First-principles data

With r2SCAN, we obtain for La₃Nb₂N₆ (I4/mmm) a shear modulus G of 83 GPa and an E of 213 GPa. Calculations on Ag₂BeSnTe₄ (I4̄2m) with r²SCAN+rVV10 yield a shear modulus G of 16 GPa and an E of 43 GPa. Calculations on Zr4Ta9C11 (P-3m1) with r2SCAN yield a shear modulus G of 184 GPa and an E of 454 GPa. Calculations on Sr3BN3 (P4/mmm) with r2SCAN yield a shear modulus G of 21 GPa and an E of 57 GPa.